Relaxed structures from a DFT study of the reaction O-H* + O-Zr(C5H5)(NMe2)2* → (O)2Zr(C5H5)(NMe2)* + HNMe2 (later ligand exchange; following O-H* + ZrCp(NMe2)3 → O-Zr(C5H5)(NMe2)2* + HNMe2; the grafted Zr is bonded to one O and one OH of the surface) on hydroxylated hexagonal La2O3(0001), with 10.0 OH per nm²

They can include metastable forms and reference structures, such as a clean host or a free molecule. Learned potentials proposed many of the starting structures, and made any amorphous part.

A slab (C7H21La36NO60Zr), relaxed in r2SCAN+rVV10 with the first 45 atoms held:
126
Lattice="11.7859 0 0 -5.893 10.2069 0 0 0 30" pbc="T T F"
O 1.963 1.134 6
O 5.892 1.134 6
O 9.82 1.134 6
O -0.001 4.536 6
O 3.927 4.536 6
O 7.856 4.536 6
O -1.966 7.938 6
O 1.963 7.938 6
O 5.892 7.938 6
La -0.001 2.267 6.603
La 3.928 2.267 6.603
La 7.856 2.267 6.603
La -1.965 5.67 6.603
La 1.963 5.67 6.603
La 5.892 5.67 6.603
La -3.93 9.072 6.603
La -0.001 9.072 6.603
La 3.928 9.072 6.603
O 3.926 0 8.106
O 7.855 0 8.106
O 11.784 0 8.106
O 1.962 3.402 8.106
O 5.891 3.402 8.106
O 9.82 3.402 8.106
O -0.002 6.805 8.106
O 3.926 6.805 8.106
O 7.855 6.805 8.106
La 1.96 1.131 9.585
La 5.888 1.131 9.585
La 9.817 1.131 9.585
La -0.005 4.533 9.585
La 3.924 4.533 9.585
La 7.853 4.533 9.585
La -1.969 7.936 9.585
La 1.96 7.936 9.585
La 5.888 7.936 9.585
O -0.004 2.265 10.241
O 3.924 2.265 10.241
O 7.853 2.265 10.241
O -1.968 5.668 10.241
O 1.96 5.668 10.241
O 5.889 5.668 10.241
O -3.933 9.07 10.241
O -0.004 9.07 10.241
O 3.924 9.07 10.241
O 5.89 7.902 11.94
O 5.887 1.072 12.024
O 1.895 1.159 12.03
O 9.882 1.163 12.032
O 3.974 4.569 12.089
O 7.8 4.572 12.08
O -1.921 7.902 12.113
O 1.926 7.913 12.127
O -0.015 4.561 12.357
La -0.005 9.088 12.65
La 3.894 2.235 12.681
La 7.879 2.239 12.688
La 2.052 5.657 12.75
La 5.889 5.76 12.741
La -3.987 9.077 12.738
La 4.002 9.088 12.736
La -0.003 2.214 12.798
La -2.079 5.665 12.773
O 5.872 2.856 14.145
O 5.935 9.749 14.161
O 2.414 3.266 14.315
O -4.016 7.155 14.283
O 4.025 7.177 14.279
O 3.634 0.229 14.415
O 8.138 0.253 14.409
O 9.293 3.293 14.352
H 5.886 3.679 14.696
O -0.004 8.725 14.989
O 1.649 5.885 15.141
O -1.661 5.911 15.18
O -0.049 2.188 15.313
O 5.88 5.224 15.294
La 5.891 0.846 15.711
La 5.905 7.819 15.726
La 2.067 1.363 15.813
La 3.662 4.718 15.836
La 2.092 8.071 15.835
La 9.616 1.392 15.898
La -0.017 4.456 15.855
La 8.094 4.728 15.875
La -2.051 8.082 15.918
O 4.229 2.444 16.611
O 7.478 2.484 16.692
O -4.221 9.398 16.789
O 4.317 9.426 16.776
O -1.784 3.65 17.344
O 1.779 3.652 17.326
O -3.816 6.67 17.312
O 3.816 6.667 17.264
O 1.554 9.801 17.415
O 0.06 7.414 17.472
O -1.368 9.861 17.494
H 7.124 2.234 17.574
H 4.316 2.278 17.557
H 3.915 9.265 17.637
H -3.958 9.235 17.701
H 0.06 6.718 18.134
H 3.825 6.759 18.22
H 9.715 3.52 18.252
H 1.92 3.581 18.273
H -3.863 6.743 18.268
Zr 0.111 9.423 18.664
N 6.206 1.401 19.137
H 8.29 1.307 19.327
H 4.143 1.703 19.365
H 5.112 3.203 19.434
H 7.613 2.928 19.609
C 5.097 2.127 19.704
C 7.436 1.844 19.756
H -1.409 6.807 20
H 1.277 6.704 20.117
C 0.656 7.528 20.441
C -0.759 7.581 20.385
H 7.457 1.682 20.849
H 5.071 2.098 20.809
C -1.171 8.815 20.931
C 1.115 8.731 21.021
H -2.191 9.158 21.032
H 2.145 8.996 21.213
C -0.014 9.527 21.315
H 5.898 0.296 21.774

A slab (C7H21La36NO60Zr), relaxed in r2SCAN+rVV10 with the first 45 atoms held:
126
Lattice="11.7859 0 0 -5.893 10.2069 0 0 0 30" pbc="T T F"
O 1.963 1.134 6
O 5.892 1.134 6
O 9.82 1.134 6
O -0.001 4.536 6
O 3.927 4.536 6
O 7.856 4.536 6
O -1.966 7.938 6
O 1.963 7.938 6
O 5.892 7.938 6
La -0.001 2.267 6.603
La 3.928 2.267 6.603
La 7.856 2.267 6.603
La -1.965 5.67 6.603
La 1.963 5.67 6.603
La 5.892 5.67 6.603
La -3.93 9.072 6.603
La -0.001 9.072 6.603
La 3.928 9.072 6.603
O 3.926 0 8.106
O 7.855 0 8.106
O 11.784 0 8.106
O 1.962 3.402 8.106
O 5.891 3.402 8.106
O 9.82 3.402 8.106
O -0.002 6.805 8.106
O 3.926 6.805 8.106
O 7.855 6.805 8.106
La 1.96 1.131 9.585
La 5.888 1.131 9.585
La 9.817 1.131 9.585
La -0.005 4.533 9.585
La 3.924 4.533 9.585
La 7.853 4.533 9.585
La -1.969 7.936 9.585
La 1.96 7.936 9.585
La 5.888 7.936 9.585
O -0.004 2.265 10.241
O 3.924 2.265 10.241
O 7.853 2.265 10.241
O -1.968 5.668 10.241
O 1.96 5.668 10.241
O 5.889 5.668 10.241
O -3.933 9.07 10.241
O -0.004 9.07 10.241
O 3.924 9.07 10.241
O 5.89 1.04 12.031
O 1.906 1.147 12.043
O 9.896 1.205 12.033
O 5.851 7.931 11.97
O 3.954 4.562 12.104
O 7.78 4.584 12.05
O -1.911 7.864 12.102
O 1.946 7.901 12.134
O 0.009 4.583 12.292
La 3.914 2.204 12.681
La 7.862 2.249 12.699
La 5.904 5.764 12.727
La -3.946 9.042 12.741
La -0.015 9.058 12.66
La 3.966 9.148 12.728
La 0.012 2.26 12.765
La -2.084 5.637 12.798
La 2.052 5.643 12.77
O 5.816 2.799 14.201
O 7.647 7.045 14.213
O -5.66 9.852 14.258
O 8.176 0.36 14.358
O 2.562 3.098 14.39
O 9.126 3.382 14.373
O 3.984 7.478 14.417
O 3.641 0.003 14.459
H 5.864 3.677 14.667
O 0.141 8.659 14.996
O -0.143 2.424 15.215
O 1.821 5.69 15.188
O -1.678 5.976 15.183
O 5.773 5.177 15.259
La 6.02 0.801 15.708
La 1.813 1.22 15.663
La 5.884 7.812 15.687
La 9.631 1.459 15.925
La 8.037 4.789 15.871
La 2.104 7.879 15.94
La 3.691 4.369 16.008
La -0.036 4.613 16.142
La -1.858 8.111 16.078
O 7.421 2.548 16.667
O 4.042 2.031 16.922
O 5.485 9.992 17.016
O 3.988 6.7 17.219
O -3.949 6.905 17.198
O 2.224 9.999 17.164
O 0.101 6.871 17.311
O 1.727 3.509 17.37
O -1.899 3.659 17.393
O -3.347 9.83 17.399
H 7.031 2.33 17.56
O -0.688 9.722 17.656
H -4.208 9.644 17.793
H 5.149 9.873 17.913
H 1.808 10.102 18.025
H 1.964 3.163 18.234
H 4.032 6.745 18.179
H -3.986 7.007 18.154
H 0.1 7.292 18.176
H 9.552 3.526 18.284
Zr 4.141 0.869 18.502
H 5.276 3.895 18.538
N 6.026 1.991 18.998
H 6.96 3.901 19.086
C 5.974 3.414 19.233
H 0.968 1.346 19.385
H 8.012 1.696 19.706
H 6.933 0.289 19.829
C 1.894 1.21 19.929
C 6.969 1.382 19.909
H -3.864 9.201 20.135
H 2.594 3.301 20.283
H 5.651 3.684 20.254
C -3.442 10.177 20.325
C 2.751 2.236 20.39
C 3.652 0.229 21.02
H 6.776 1.628 20.968
C 3.838 1.629 21.052
H 4.659 2.145 21.524
H -1.585 9.697 21.458

A slab (C7H21La36NO60Zr), relaxed in r2SCAN+rVV10 with the first 45 atoms held:
126
Lattice="11.7859 0 0 -5.893 10.2069 0 0 0 30" pbc="T T F"
O 1.963 1.134 6
O 5.892 1.134 6
O 9.82 1.134 6
O -0.001 4.536 6
O 3.927 4.536 6
O 7.856 4.536 6
O -1.966 7.938 6
O 1.963 7.938 6
O 5.892 7.938 6
La -0.001 2.267 6.603
La 3.928 2.267 6.603
La 7.856 2.267 6.603
La -1.965 5.67 6.603
La 1.963 5.67 6.603
La 5.892 5.67 6.603
La -3.93 9.072 6.603
La -0.001 9.072 6.603
La 3.928 9.072 6.603
O 3.926 0 8.106
O 7.855 0 8.106
O 11.784 0 8.106
O 1.962 3.402 8.106
O 5.891 3.402 8.106
O 9.82 3.402 8.106
O -0.002 6.805 8.106
O 3.926 6.805 8.106
O 7.855 6.805 8.106
La 1.96 1.131 9.585
La 5.888 1.131 9.585
La 9.817 1.131 9.585
La -0.005 4.533 9.585
La 3.924 4.533 9.585
La 7.853 4.533 9.585
La -1.969 7.936 9.585
La 1.96 7.936 9.585
La 5.888 7.936 9.585
O -0.004 2.265 10.241
O 3.924 2.265 10.241
O 7.853 2.265 10.241
O -1.968 5.668 10.241
O 1.96 5.668 10.241
O 5.889 5.668 10.241
O -3.933 9.07 10.241
O -0.004 9.07 10.241
O 3.924 9.07 10.241
O 5.888 7.915 11.944
O 5.889 1.062 12.013
O 1.897 1.166 12.035
O 9.881 1.165 12.034
O 3.984 4.566 12.089
O 7.794 4.565 12.089
O -1.931 7.903 12.13
O 1.921 7.902 12.13
O -0.004 4.56 12.325
La 3.908 2.227 12.687
La 7.87 2.227 12.686
La 5.889 5.774 12.743
La -4 9.091 12.74
La -0.005 9.085 12.658
La 3.989 9.09 12.739
La -0.004 2.22 12.797
La -2.069 5.65 12.751
La 2.06 5.65 12.752
O 5.89 2.792 14.183
O 5.885 9.801 14.175
O 2.485 3.26 14.335
O 9.296 3.258 14.333
O -4.045 7.181 14.285
O 4.034 7.181 14.288
O 3.627 0.216 14.419
O 8.151 0.214 14.42
H 5.889 3.636 14.699
O -0.004 8.711 14.995
O -1.68 5.877 15.14
O 1.669 5.879 15.141
O -0.002 2.259 15.316
O 5.889 5.196 15.271
La 5.888 7.82 15.748
La 5.889 0.81 15.78
La 2.089 1.378 15.834
La 9.693 1.376 15.829
La -2.098 8.062 15.848
La -0.004 4.515 15.933
La 3.682 4.701 15.852
La 8.096 4.698 15.851
La 2.087 8.062 15.85
O 4.247 2.427 16.671
O 7.534 2.422 16.671
O -4.273 9.414 16.791
O 4.259 9.413 16.793
O 3.842 6.654 17.269
O 7.934 6.654 17.266
O -1.804 3.661 17.356
O 1.796 3.663 17.356
O -0.013 7.282 17.427
O -1.476 9.73 17.483
O 1.458 9.726 17.489
H 4.434 2.249 17.603
H 7.36 2.246 17.605
H -3.88 9.285 17.661
H 3.867 9.285 17.664
H -0.026 6.638 18.14
H -3.86 6.775 18.219
H 3.849 6.774 18.222
H 2.042 3.546 18.277
H 9.739 3.542 18.278
Zr -0.012 9.284 18.676
N 5.879 1.241 19.194
H 3.796 1.361 19.374
H 7.961 1.363 19.379
H 4.636 2.919 19.609
H 7.118 2.921 19.611
C 4.7 1.825 19.786
C 7.055 1.827 19.788
H -1.379 6.562 20.004
H 1.313 6.553 20.006
C 0.678 7.346 20.378
C -0.739 7.352 20.376
H 4.651 1.705 20.885
H 7.102 1.707 20.887
C -1.172 8.559 20.966
C 1.117 8.55 20.971
H 2.145 8.847 21.128
H -2.198 8.863 21.117
C -0.025 9.299 21.327
H 5.871 0.057 21.81

A slab (C7H21La36NO60Zr), relaxed in r2SCAN+rVV10 with the first 45 atoms held:
126
Lattice="11.7859 0 0 -5.893 10.2069 0 0 0 30" pbc="T T F"
O 1.963 1.134 6
O 5.892 1.134 6
O 9.82 1.134 6
O -0.001 4.536 6
O 3.927 4.536 6
O 7.856 4.536 6
O -1.966 7.938 6
O 1.963 7.938 6
O 5.892 7.938 6
La -0.001 2.267 6.603
La 3.928 2.267 6.603
La 7.856 2.267 6.603
La -1.965 5.67 6.603
La 1.963 5.67 6.603
La 5.892 5.67 6.603
La -3.93 9.072 6.603
La -0.001 9.072 6.603
La 3.928 9.072 6.603
O 3.926 0 8.106
O 7.855 0 8.106
O 11.784 0 8.106
O 1.962 3.402 8.106
O 5.891 3.402 8.106
O 9.82 3.402 8.106
O -0.002 6.805 8.106
O 3.926 6.805 8.106
O 7.855 6.805 8.106
La 1.96 1.131 9.585
La 5.888 1.131 9.585
La 9.817 1.131 9.585
La -0.005 4.533 9.585
La 3.924 4.533 9.585
La 7.853 4.533 9.585
La -1.969 7.936 9.585
La 1.96 7.936 9.585
La 5.888 7.936 9.585
O -0.004 2.265 10.241
O 3.924 2.265 10.241
O 7.853 2.265 10.241
O -1.968 5.668 10.241
O 1.96 5.668 10.241
O 5.889 5.668 10.241
O -3.933 9.07 10.241
O -0.004 9.07 10.241
O 3.924 9.07 10.241
O 5.882 1.029 12.006
O 1.896 1.18 12.035
O 9.882 1.191 12.042
O 5.895 7.952 11.958
O 3.979 4.573 12.101
O 7.781 4.562 12.085
O -1.932 7.871 12.146
O 1.938 7.883 12.136
O 0.002 4.574 12.236
La 3.924 2.212 12.678
La 7.837 2.207 12.674
La 5.883 5.798 12.736
La -3.978 9.107 12.739
La 0.001 9.05 12.664
La 3.985 9.115 12.733
La 0 2.261 12.79
La -2.065 5.611 12.754
La 2.05 5.63 12.786
O 5.877 2.709 14.241
O 5.947 9.988 14.235
O 2.553 3.206 14.32
O 9.136 3.199 14.347
O -4.058 7.208 14.304
O 4.075 7.255 14.26
O 3.594 0.13 14.407
O 8.175 0.133 14.423
H 5.879 3.606 14.662
O 0.005 8.593 14.985
O -1.723 5.758 15.147
O 5.877 5.15 15.206
O 1.726 5.822 15.233
O -0.05 2.506 15.32
La 1.932 1.352 15.701
La 5.891 0.706 15.79
La 9.757 1.394 15.77
La 5.881 7.783 15.769
La -2.115 7.954 15.804
La 3.708 4.577 15.892
La 8.043 4.591 15.876
La 2.164 8.044 15.856
La -0.018 4.738 16.342
O 4.206 2.245 16.738
O 7.508 2.305 16.767
O 4.271 9.42 16.802
O -4.155 9.445 16.927
O 4.069 6.592 17.141
O 7.859 6.637 17.239
O 1.844 3.494 17.39
O -1.896 3.557 17.418
O -0.278 6.998 17.485
O -1.372 9.646 17.504
O 1.262 9.657 17.481
H 7.581 2.008 17.681
H 4.114 2.14 17.69
H 4.023 9.238 17.714
H -4.249 9 17.775
H -2.25 9.878 17.822
H 3.519 6.903 17.89
H 7.963 6.604 18.194
H 2.068 3.42 18.321
H 9.615 3.437 18.33
Zr 0.177 8.485 18.641
N 2.162 7.499 19.064
H 1.358 5.566 19.154
H 3.059 9.357 19.444
H 3.105 5.626 19.462
C 2.149 6.16 19.622
H 4.168 7.973 19.632
C 3.126 8.315 19.779
H -2.869 8.341 19.869
H 4.215 0.526 20.146
C -1.891 8.518 20.294
C -1.266 9.779 20.444
H 1.971 6.146 20.711
H -1.207 6.471 20.843
C -1.023 7.535 20.817
H 2.963 8.32 20.87
C -0.008 9.576 21.045
H 6.605 0.135 21.298
C 0.143 8.187 21.269
H 0.993 7.713 21.733

A slab (C7H21La36NO60Zr), relaxed in r2SCAN+rVV10 with the first 45 atoms held:
126
Lattice="11.7859 0 0 -5.893 10.2069 0 0 0 30" pbc="T T F"
O 1.963 1.134 6
O 5.892 1.134 6
O 9.82 1.134 6
O -0.001 4.536 6
O 3.927 4.536 6
O 7.856 4.536 6
O -1.966 7.938 6
O 1.963 7.938 6
O 5.892 7.938 6
La -0.001 2.267 6.603
La 3.928 2.267 6.603
La 7.856 2.267 6.603
La -1.965 5.67 6.603
La 1.963 5.67 6.603
La 5.892 5.67 6.603
La -3.93 9.072 6.603
La -0.001 9.072 6.603
La 3.928 9.072 6.603
O 3.926 0 8.106
O 7.855 0 8.106
O 11.784 0 8.106
O 1.962 3.402 8.106
O 5.891 3.402 8.106
O 9.82 3.402 8.106
O -0.002 6.805 8.106
O 3.926 6.805 8.106
O 7.855 6.805 8.106
La 1.96 1.131 9.585
La 5.888 1.131 9.585
La 9.817 1.131 9.585
La -0.005 4.533 9.585
La 3.924 4.533 9.585
La 7.853 4.533 9.585
La -1.969 7.936 9.585
La 1.96 7.936 9.585
La 5.888 7.936 9.585
O -0.004 2.265 10.241
O 3.924 2.265 10.241
O 7.853 2.265 10.241
O -1.968 5.668 10.241
O 1.96 5.668 10.241
O 5.889 5.668 10.241
O -3.933 9.07 10.241
O -0.004 9.07 10.241
O 3.924 9.07 10.241
O 5.891 1.047 12.004
O 9.891 1.161 12.025
O 5.904 7.952 11.957
O 1.887 1.199 12.059
O 4.013 4.557 12.069
O 7.806 4.565 12.114
O -1.972 7.904 12.137
O 1.88 7.861 12.155
O -0.01 4.555 12.265
La 3.944 2.212 12.713
La 7.868 2.198 12.675
La 5.888 5.794 12.739
La -3.989 9.129 12.746
La -0.029 9.076 12.681
La 3.947 9.076 12.697
La -0.014 2.256 12.804
La -2.054 5.638 12.756
La 2.075 5.605 12.759
O 4.013 7.109 14.219
O 6.022 2.692 14.311
O 9.265 3.11 14.326
O -4.092 7.357 14.337
O 5.599 9.857 14.306
O 8.13 0.031 14.376
O 3.598 0.239 14.4
O 2.713 3.286 14.395
H 5.898 3.6 14.691
O -0.102 8.588 15.004
O 1.618 5.867 15.137
O 5.935 5.167 15.193
O -1.837 5.752 15.151
O 0.182 2.389 15.334
La 9.948 1.241 15.681
La 2.108 8.042 15.669
La 5.852 7.824 15.756
La 5.962 0.734 15.876
La 2.253 1.465 15.941
La 8.091 4.476 15.902
La 3.736 4.77 15.88
La -2.187 7.987 15.887
La -0.042 4.629 16.206
O 4.548 2.591 16.785
O -4.508 9.511 16.772
O 3.774 9.468 17.13
O 7.818 1.455 17.181
O -1.934 3.557 17.207
O 7.814 6.611 17.188
O 3.932 6.729 17.201
O -1.841 10.045 17.329
O 1.95 3.68 17.405
O -0.402 6.901 17.487
O 0.934 9.265 17.536
H -4.076 9.39 17.625
H 4.437 2.414 17.725
H 0.398 8.456 17.726
H 9.851 2.822 17.905
H 3.865 7.365 17.921
H 7.81 6.599 18.149
H -1.401 9.932 18.177
H 2.132 3.711 18.348
H -0.057 0.594 18.446
H -0.634 6.701 18.401
Zr 8.497 0.061 18.474
N 9.996 1.626 19.017
H 0.225 2.274 18.964
C -0.376 1.365 19.156
H 1.943 7.138 19.342
H 8.493 2.818 19.879
H -1.682 3.54 19.938
C 2.211 8.028 19.895
C 9.556 2.585 20.016
H 4.434 7.905 20.026
H -0.094 1.016 20.165
C 3.517 8.435 20.247
H 0.233 8.972 20.285
C 1.308 8.998 20.387
C 3.424 9.658 20.936
H 9.693 2.22 21.047
C 2.056 10.011 21.026
H 10.143 0.016 21.338
H 7.55 0.678 21.522
